Computed values

The (10-11) facet of rhombohedral AgAl (R-3m) (film thickness 10.2 Å) was studied in DFT (PBEsol) (remark: doubtful: it includes the strain energy of another functional's geometry), where its E_surf equals 1.02 J/m^2.

A sheet of ZrSeTe (P3m1) (2 layers) was studied in PBE+D3(BJ) (remark: doubtful), where its vacuum work function equals 4.88 eV.

Within DFT-LDA, a neutral O vacancy defect (VO) (site 1 of 4) in monoclinic ordered Hf0.5Zr0.5O2 (Pc) (24-atom host supercell) is found to have an average outward movement of the atoms coordinating the defect site of -0.001 Å and a maximum atomic displacement in the host lattice of 0.065 Å.

Within HSE06@PBE, a free-standing 2D crystal of orthorhombic ordered W0.5Mo0.5Se2 (Pmma) (2 layers thick) is found to have an E_vac − E_CBM of 3.55 eV.

Within DFT (PBE), monoclinic FeCo2Se4 (C2/m) is found to have a lattice parameter a of 12.24 Å, a b lattice parameter of 3.542 Å, a lattice parameter c of 6.209 Å, a mass density of 6.981 g/cm^3, an average distance from each atom to its closest neighbor of 2.388 Å and a β (conventional cell) of 120.1 deg.

CaTaO3 (Pm-3m) was studied in MACE-MPA-0 (machine-learned potential), where its mean atomic volume equals 13.0 Å³ per atom.

Within AM05, hexagonal NbMoN2 (P-6m2) is found to have a density of states within about 0.2 eV of the Fermi energy of 0.457 states/eV per atom and an average band velocity magnitude at E_F of 3.845 10⁵ m/s.

Within hybrid DFT (HSE06), a free-standing 2D crystal of rhombohedral GeSb2SeTe3 (R3m) (2 layers thick) (remark: doubtful) is found to have an ionization potential (IP) of 5.37 eV.

Within DFT (r2SCAN), the (1 0 0) facet of tetragonal NbCrC (P4/nmm) (film thickness 7.7 Å) is found to have a vacuum work function of 3.95 eV.

A Fe-on-Ti substitution (FeTi) in monoclinic Ba3TaTi2O9 (P2/m) (site fraction 1/4) was studied in DFT (PBEsol) (remark: doubtful), where its density of states within about 0.4 eV of the Fermi energy equals 0.118 states/eV per atom, its spin polarisation near the Fermi level equals -91.45 %, its total spin magnetic moment of the cell equals 4 μB and its largest atomic spin magnetic moment equals 3.496 μB.

Within DFT (PBEsol), the (1 1 1) facet of antifluorite dimagnesium stannide (film thickness 3.9 Å) is found to have an ionization potential (IP) of 3.71 eV.

The (1 0 0) facet of tetragonal BPS4 (boron thiophosphate) (I-4) (film thickness 13.2 Å) was studied in PBE0@PBE, where its E_vac − E_CBM equals 2.67 eV.

Within RPBE, a Sb-on-Bi substitution (SbBi) (site 3 of 4) in trigonal Bi2Te (P-3m1) (site fraction 1/24) (remark: doubtful) is found to have a density of states within about 0.4 eV of the Fermi energy of 0.523 states/eV per atom.

Within revPBE+D3, the (11-20) surface of Zn2PI (P3m1) (8.1 Å film) (remark: doubtful: it includes the strain energy of another functional's geometry) is found to have an E_surf of 0.52 J/m^2.

A free-standing 2D crystal of monoclinic germanium monoarsenide (1L nanosheet) was studied in rev-vdW-DF2, where its E_vac − E_CBM equals 3.99 eV.

Within rev-vdW-DF2, a Fe-on-Pt substitution (FePt) (site 2 of 3) in trigonal Pt3SeS5 (P3m1) (with 16.7% iron) is found to have a density of states within about 0.4 eV of the Fermi energy of 0.300 states/eV per atom, a spin polarisation near the Fermi level of -47.18 %, a total spin magnetic moment of the cell of 1.434 μB and a largest atomic spin magnetic moment of 1.418 μB.

Ga3ScAl2N6 (P31m) was studied in MACE-MPA-0+D3(BJ) (machine-learned potential), where its mean atomic volume equals 11.5 Å³ per atom.

A neutral Mn vacancy defect (VMn) in rhombohedral MnBi2Te4 (R-3m) (28-atom host supercell) was studied in PBE+D3(BJ) (remark: doubtful: the moment doesn't fit the electron count, so bands are partly filled on this k-mesh), where its total spin magnetic moment of the cell equals 13.22 μB and its largest atomic spin magnetic moment equals 3.857 μB.

Within DFT-LDA, the (1 0 0) facet of tetragonal SrAg2Sn2 (I4/mmm) (film thickness 6.9 Å) is found to have an average distance from each atom to its closest neighbor of 2.817 Å, an extent of the slab's atomic coordinates along the surface normal of 5.108 Å and a minimum distance between any two atoms of 2.647 Å.

Within HSE06+D3(BJ)-ATM, the (0 1 0) facet of rhombohedral ordered Mg0.4Zn0.6Te (R3m) (film thickness 4.4 Å) is found to have a calculated bandgap energy of 3.46 eV.

Within optB88-vdW, the (1 1 1) facet of cubic W3Ni (Pm-3m) (film thickness 4.5 Å) is found to have a vacuum work function of 4.93 eV.

orthorhombic HfZr3CN3 (Pmmm) was studied in revPBE, where its density of states within about 0.4 eV of the Fermi energy equals 0.288 states/eV per atom.

Within DFT (PBE), the (11-20) facet of rhombohedral ordered Mg0.5Zn0.5S (R3m) (film thickness 5.8 Å) is found to have an E_vac − E_CBM of 3.22 eV.

Within DFT (PBEsol), monoclinic PtPd2NiGe4 (Pm) is found to have an average distance from Ge to its 6 nearest neighbors of 2.533 Å.

The (0 0 1) facet of α-cristobalite silicon(IV) oxide (film thickness 8.8 Å) was studied in DFT (PBE), where its ionization potential (IP) equals 8.11 eV. Experimentally, SiO2 (amorphous) has an ionisation energy of 9.4 eV.

The (1 0 0) facet of orthorhombic Cd4ZnS3Se2 (Imm2) (film thickness 6.2 Å) was studied in optB86b-vdW (remark: doubtful: it includes the strain energy of another functional's geometry), where its E_surf equals 0.51 J/m^2.

Within DFT (PBEsol), the (0 1 0) facet of orthorhombic ordered In0.5Al0.5N (Pna21) (film thickness 10.0 Å) is found to have a calculated bandgap energy of 1.28 eV. Experiment gives In0.5Al0.5N (alloy, wurtzite, P63mc) an optical gap of 2.56 eV (film, sputtered on sapphire, degenerate n-type 10^20-10^21 cm-3, Burstein-Moss shifted).

tetragonal BaPd2PAs (P4mm) was studied in DFT (PBEsol), where its compression modulus equals 69 GPa.

A film, in (11-20) orientation, of ScB2 (scandium diboride) (thickness ≈ 8 Å) was studied in DFT (PBE) (remark: doubtful), where its density of states within about 0.2 eV of the Fermi energy equals 0.357 states/eV per atom.

Within DFT (PBE), a F-on-O substitution (FO) in tetragonal LaZnSbO (P4/nmm) (site fraction 1/8) is found to have a lattice parameter a of 4.292 Å, a lattice parameter c of 9.370 Å, an average of the 4 shortest interatomic distances from the doping site of 2.555 Å and a ΔV/V (per-atom volumes) of -0.761 %.

The (0 1 0) facet of orthorhombic ordered Cd0.5Zn0.5O (Pmn21) (film thickness 12.2 Å) was studied in PET-OMat-S (machine-learned potential), where its E_surf equals 1.91 J/m^2.

Within DFT (PBEsol), monoclinic CuAl5 (P2/m) is found to have a density of states within about 0.2 eV of the Fermi energy of 0.392 states/eV per atom.